Computed values

* BaCrN2 in P4/nmm, tetragonal: r2SCAN meta-GGA density ρ 6.01 g/cm³, E_coh 4.56 eV/atom, density of states at the Fermi level 0.406 per eV per atom
* κ-Zr9Mo4B: r2SCAN meta-GGA elongation ratio of the Wulff shape 1.09, flatness of the equilibrium crystal habit 1, largest {hkl} Wulff area fraction 19 %, Wulff-averaged surface energy 2.13 J m-2, E_f of a 5 nm nanoparticle 0.187 eV/atom, Wulff shape sphericity Ψ 0.98
* BaSr7Ta32O88 in P312, trigonal: r2SCAN meta-GGA net magnetization 0.00 μ_B/atom
* Ti2Pt3 in Cmcm, orthorhombic: r2SCAN meta-GGA shear modulus of elasticity 58 GPa, Young modulus 159 GPa
* AgMg2GaSe4 in Pmn2_1, orthorhombic: HSE06 hybrid DFT heat of formation -1.00 eV/atom
* NaNb2Te4 in P3m1: r2SCAN+rVV10 calculated E_gap 0.00 eV
* Nd6RhTe5 in C2/m, monoclinic, (10-1)-oriented surface: r2SCAN meta-GGA (remark: on (10−1), O next to Nd, H to Nd and Rh) H2O dissociation barrier relative to the adsorbed molecule at the r2SCAN level 0.16 eV, r2SCAN dissociative adsorption energy of H2O (adjacent fragments) -2.06 eV, DFT-r2SCAN transition-state energy for bond cleavage in H2O -0.66 eV
* rutile-type zirconia in P4_2/mnm, tetragonal: r2SCAN+rVV10 density ρ 5.33 g/cm³, E_coh 7.60 eV/atom [experimental value: ZrO2 (monoclinic, P21/c): cohesive energy = 7.562 eV per atom (0 K); ZrO2 (phase not stated): density = 6.1 g/cm³ (ceramic, approximate value)]
* Rb2SrBr4 in Pbam: HSE06 hybrid DFT calculated E_gap 5.46 eV
* Ti4ZnAl5 in P4/m, tetragonal: r2SCAN meta-GGA bulk modulus K 118 GPa
* Bi12Sc11InO48 in C2, monoclinic: r2SCANh mean atomic volume 12.5 Å³/atom
* rock-salt NdSe in Fm-3m, (100) surface: r2SCAN meta-GGA r2SCAN-calculated energy of nondissociative adsorption of H2 -0.12 eV
* AcIr6Si4 in P-6m2, hexagonal: r2SCAN meta-GGA calculated E_gap 0.00 eV
* BaAg5 in P6/mmm, hexagonal, (10-10)-oriented surface: r2SCAN meta-GGA (remark: on the BaAg side of (10−10), next to Ag and Ba) N2 dissociation barrier relative to the adsorbed molecule at the r2SCAN level 3.21 eV, r2SCAN activation energy for N2 dissociation from the gas phase 3.05 eV, r2SCAN dissociative adsorption energy of N2 (adjacent fragments) 2.76 eV, DFT-r2SCAN transition-state energy for bond cleavage in N2 3.045 eV
* CaNbPd6 in P4/mmm, tetragonal, (112)-oriented surface: r2SCAN meta-GGA surface energy 1.56 J m-2
* MgZr3 in Pm-3m, cubic, (111)-oriented surface: r2SCAN meta-GGA surface energy 1.57 J m-2
* TiTaMo in C2/m, monoclinic: r2SCAN meta-GGA surface energy for the energetically favored orientation and termination 2.22 J m-2, work function of the most stable termination of the lowest-energy surface 4.44 eV
* Sr23Ca8HoO32 in P4/mmm, tetragonal: r2SCAN0 (remark: 4f moments left out) net magnetization 0.00 μ_B/atom
* ScInO3 in R-3, rhombohedral: r2SCANh calculated smallest valence-to-conduction band separation at the same k-point 5.00 eV, calculated Eg (with SOC) 4.80 eV, density ρ 5.69 g/cm³, energy above the convex hull of competing phases 36 meV atom⁻¹
* Ca2CuGe in P2_1/m, monoclinic: r2SCAN meta-GGA net magnetization 0.00 μ_B/atom
* LiNi6Ga6 in P6/mmm, hexagonal, (0001)-oriented surface, spin polarisation off: r2SCAN meta-GGA work function Φ 4.46 eV
* YHfN2 in R-3m, rhombohedral: r2SCAN meta-GGA heat of formation -1.98 eV/atom
* Ti3NbAl2C2 in P3m1: DFT-LDA shear modulus of elasticity 125 GPa, Young modulus 300 GPa
* Mn3As in Cmcm, orthorhombic: r2SCAN meta-GGA highest magnetic moment on any atom 4.00 μ_B, magnetization 0.00 T, abs(P(EF)) 0.00 %
* Eu2InGe in Pbcm: r2SCAN+rVV10 bulk modulus K 47 GPa
* MgZn3Te4 in I-42m, tetragonal: r2SCAN+rVV10 mean atomic volume 29.4 Å³/atom
* BaPt5Si12 in C2/m, monoclinic: a learned potential, on slabs that it relaxed and DFT didn't ⟨γ⟩_Wulff (MLIP-relaxed slabs, not DFT-relaxed) 1.47 J m-2, percentage area of the dominant form in the equilibrium habit, from slabs optimised with a machine-learned interatomic potential and not DFT 15 %, equilibrium morphology flatness from MLFF-optimised slabs without DFT re-optimisation 1.15, elongation of the equilibrium crystal shape from slabs relaxed with a machine-learned potential rather than DFT 1.03, Wulff shape sphericity (MLIP-relaxed slabs, no DFT relaxation) 0.97
* Al2Ge2O7 in C2/c: r2SCAN+rVV10 interband spacing to the next-higher band at the electron band edge 2.13 eV, minimum splitting between the top two valence bands near the VBM 0.00 eV, smallest principal effective mass of holes 3.86 m_0, maximum eigenvalue of the hole effective-mass tensor 12.27 m_0, depth of the highest opposite-spin valence state below the valence band maximum 0.00 eV, energy separation to the next band at the valence band maximum 0.14 eV
* La2Sb in I4/mmm, (001) surface: r2SCAN meta-GGA surface energy 0.65 J m-2
* TiPtGa in P6_3/mmc, hexagonal: r2SCAN meta-GGA shear modulus of elasticity 60 GPa, Young modulus 160 GPa
* Sc2AlSi2 in P4/mbm, (310) surface: r2SCAN meta-GGA work function Φ 3.90 eV
* Bi11Sc12O44(PO4) in C2, monoclinic: r2SCANh mean atomic volume 12.3 Å³/atom